When infinite-layer LaNiO$_2$ is calculated with DFT-r2SCAN, the maximum on-site magnetic moment is 0.97 μ_B, the saturation magnetization is 0.00 T, the magnitude of the spin polarisation of the Fermi-level density of states is 0.00 % and the energy gain of the FM state over the most stable alternative spin configuration is -76 meV per magnetic atom.